Calculated properties

Crystal, Symmetry, System, Functional, Remark, Result
RhSbS, #198, -, r2SCANh, -, calculated VBM–CBM gap 1.6 eV
Y4PTeSe2, #10, -, DFT (PBEsol), -, average DOS within approximately ±0.4 eV of the Fermi level 0.382 states/eV per atom
KDyO2, #166, -, DFT (PBEsol), -, spin polarization near the Fermi level -100 %; largest single-site spin moment (m_max) 4.810 μB
Ag2Ga, Cmcm, -, HSE06 hybrid DFT, -, calculated VBM–CBM gap 0.0 eV
Sc3CuPt, #10, 1:1 superlattice, r2SCAN meta-GGA, -, enthalpy of formation -0.6 eV/atom
Hf2FeIr, #225, -, SCAN+rVV10, doubtful: it includes the strain energy of another functional's geometry, enthalpy of formation -0.8 eV/atom
NaLiSc2S4, #156, 3:3 superlattice, AM05, -, harmonic mean of the directional hole effective masses 0.515 m_0
Li2Au2Ni, Pmmn, 2 + 2 superlattice, r2SCAN meta-GGA, doubtful: it includes the strain energy of another functional's geometry, enthalpy of formation -0.3 eV/atom
CoIr2PdSi2Ge2, #6, 1:1 superlattice, SevenNet-l3i5 (machine-learned potential), -, Debye characteristic temperature from elastic data 251.1 K
Ti3Ni, #223, -, r2SCAN meta-GGA, -, D_calc 5.638 g cm⁻³; average distance from each atom to its closest neighbor 2.533 Å; lattice parameter a 4.921 Å; mean separation ⟨d⟩ between nickel and its 12 closest neighbors 2.751 Å
MoWBC2, #25, 2:2 superlattice, optPBE-vdW, -, average DOS within approximately ±0.4 eV of the Fermi level 0.481 states/eV per atom
Hf4Ga2BC, #160, 1:1 superlattice, DFT (PBEsol), -, volume per atom 17 Å³ per atom
ZrScAl, #156, 2:2 superlattice, MACE-MPA-0 (machine-learned potential), -, volume per atom 21 Å³ per atom
TaTiW2, P4/mmm, 1 + 1 superlattice, DFT-LDA, -, average DOS within approximately ±0.4 eV of the Fermi level 1.097 states/eV per atom
TaCo2, #227, -, r2SCAN meta-GGA, -, net magnetization 1.0 μ_B/atom
MnMoIr6, P-3m1, 2 + 2 superlattice, PET-OMat-S (machine-learned potential), -, isotropic shear modulus μ (Hill approximation) 150.6 GPa; VRH-averaged elastic modulus E 378.9 GPa; Hill-averaged Poisson ratio 0.258; longitudinal wave speed cL in a polycrystal 4.942 km/s; shear sound speed (polycrystalline) 2.823 km/s; Debye characteristic temperature from elastic data 384.6 K